r²SCAN+rVV10 gives Ge replacing S in galena (lead(II) sulfide) (Fm-3m, cubic) a minimum Ge–Pb interatomic distance in charge state -1 of 2.87 angstrom, an off-centre displacement of the Ge atom at charge -1 of 0.01 angstrom, a minimum Ge–Pb interatomic distance in charge state -2 of 2.86 angstrom and an off-centre displacement of the Ge atom at charge -2 of 0.00 angstrom.